Simulation summary

Ga4AlP5 (I-4m2, #119) by GFN1-xTB (tight binding) -> elastic constant C44 49.64 GPa, Poisson's ratio (Hill average) 0.263, Vickers hardness (empirical estimate) 5.845 GPa, longitudinal speed of sound in a polycrystal 5.923 km/s, transverse speed of sound in a polycrystal 3.357 km/s, elastic Debye temperature 395.0 K
TaWMoRu (F-43m, #216) by DFT (LDA) -> formation energy -0.08 eV per atom
TeSe3O (P1) by hybrid DFT (HSE06) -> lattice constant a 4.509 Å, lattice constant b 6.480 Å, lattice constant c 10.45 Å, density 4.295 g/cm³, mean distance to the nearest neighbour 2.162 Å, shortest distance from Te to its first shell of neighbours 1.825 Å
CaGeF6 (R-3, #148) by DFT-PBEsol -> calculated band gap 6.38 eV
Y5Co4Cu (P4/mmm, #123) by DFT (r2SCAN) -> volume 19.7 Å³ per atom
Nb4Co3Ir (I4/mmm, #139), -3% uniaxial strain along [110] by hybrid DFT (HSE06) -> volume 14.2 Å³ per atom
SnPb3STeSe2 (Pmm2, #25) by DFT (r2SCAN) -> lattice constant a 4.363 Å, lattice constant b 8.717 Å, lattice constant c 6.325 Å, density 7.304 g/cm³, mean distance to the nearest neighbour 2.927 Å, shortest distance from Se to its first shell of neighbours 2.995 Å
Be2SSe (P-4m2, #115), +2% biaxial strain in the (100) plane by DFT (r2SCAN) (remark: without LO-TO splitting) -> highest zone-center phonon frequency 616 cm⁻¹